Simulation summary

compound	space group	system	functional	remark	enthalpy of formation [eV/atom]	measured
orthorhombic GaAlS<sub>3</sub>	Cmc2<sub>1</sub>	two-dimensional (2D) nanosheet, 1 layer	r²SCAN+D3(BJ)	-	-1.1	-
orthorhombic Hf<sub>2</sub>ZrPd<sub>4</sub>Si<sub>4</sub>	Immm	-	MS1	doubtful: it includes the strain energy of another functional's geometry	-0.9	-
rhombohedral Cu<sub>3</sub>AgGa<sub>4</sub>O<sub>8</sub>	R-3m	-	MACE-MPA-0 (machine-learned potential)	-	-1.4	-
orthorhombic Co<sub>4</sub>RhNiAl<sub>6</sub>	Imm2	-	r²SCAN	doubtful: it includes the strain energy of another functional's geometry	-0.7	-
monoclinic CoPTe	P2<sub>1</sub>/c	-	PET-OMat-S (machine-learned potential)	-	-0.3	-
monoclinic HgSn<sub>3</sub>SbP	P2<sub>1</sub>/m	-	PBEsol	-	0.0	-
tetragonal BaAg<sub>2</sub>Ge<sub>2</sub>	I4/mmm	-	PBEsol	-	-0.4	-
rhombohedral PtPd<sub>2</sub>Au	R-3m	-	PET-OMAD-S (machine-learned potential)	-	0.0	-
monoclinic GeBiGaTe<sub>4</sub>	C2/m	-	r²SCAN+rVV10	-	-0.1	-
trigonal Sr<sub>3</sub>Ga<sub>3</sub>Si<sub>2</sub>SbO<sub>14</sub>	P321	-	PBEsol	-	-2.5	-
orthorhombic TiCo<sub>5</sub>	Cmmm	-	optB88-vdW	doubtful: it includes the strain energy of another functional's geometry	-0.2	-
orthorhombic ordered Hf<sub>1.5</sub>Ti<sub>1.5</sub>Si<sub>2</sub>	Amm2	-	MS2	doubtful: it includes the strain energy of another functional's geometry	-0.7	-
tetragonal SrLa<sub>3</sub>Zn<sub>2</sub>	P4/mmm	-	r²SCAN	-	-0.2	-
Hf4TiMoSi4	P4/m	-	vdW-DF-C09	doubtful: it includes the strain energy of another functional's geometry	-0.8	-
NbFeIrAl	F-43m	-	PBEsol	-	-0.5	-
B4PN3	Imm2	-	MACE-MPA-0 (machine-learned potential)	doubtful: it includes the strain energy of another functional's geometry	-0.6	-
Mn6CoNiP8	Cm	-	PBEsol	-	-0.7	-
cubic MoO<sub>2</sub>	Fm-3m	-	LDA	doubtful: it includes the strain energy of another functional's geometry	-2.0	MoO2 (monoclinic, P21/c): formation enthalpy = -586 kJ/mol (298 K)
monoclinic V<sub>8</sub>AlGe<sub>2</sub>	C2/m	-	MACE-MPA-0 (machine-learned potential)	-	-0.2	-
rhombohedral ordered Ca<sub>3</sub>Si<sub>0.5</sub>Ge<sub>0.5</sub>N<sub>3</sub>	R3	-	r²SCAN	-	-1.2	-
Ga7N4P3	R3m	-	PBEsol	-	-0.3	-
Al6P5Sb	C2	-	r²SCAN	-	-0.6	-
orthorhombic BaSi<sub>2</sub>	Pnma	-	r²SCAN	-	-0.5	formation enthalpy = -36.6 kcal/mol (298 K)
rhombohedral Zn<sub>2</sub>In<sub>2</sub>S<sub>5</sub>	R3m	two-dimensional (2D) nanosheet, 1 layer	BEEF-vdW	-	-0.6	-
monoclinic MnSnSe<sub>4</sub>	C2/m	-	r²SCAN	doubtful: it includes the strain energy of another functional's geometry	-0.5	-
monoclinic PtNiGa	C2/m	-	optPBE-vdW	doubtful: it includes the strain energy of another functional's geometry	-0.4	-
rhombohedral CdAlSbS	R3m	-	r²SCAN+SOC	doubtful: it includes the strain energy of another functional's geometry	-0.6	-
AgP2F12	P-1	-	r²SCAN	doubtful: it includes the strain energy of another functional's geometry	-2.5	-
orthorhombic La<sub>2</sub>RhSn<sub>4</sub>	Amm2	-	PET-MAD-S 1.6 (machine-learned potential)	-	-0.8	-
tetragonal Mn<sub>2</sub>ZrGe<sub>2</sub>	I4/mmm	-	HSE06	doubtful: it includes the strain energy of another functional's geometry	-0.3	-
monoclinic Cu<sub>4</sub>ZnAl	C2/m	-	r²SCAN	-	-0.1	-
La2Pt3AgSi4	P-4m2	-	vdW-DF3-opt2	-	-1.0	-